Formula; Space group; Case; Method; net magnetic moment of the simulation cell (spin only) [μB]; Largest local spin magnetic moment μ_spin [μB]
GeS2; I-42d; Ni substituting for Ge, 1 in 10; DFT (r2SCAN); 1.999; 0.937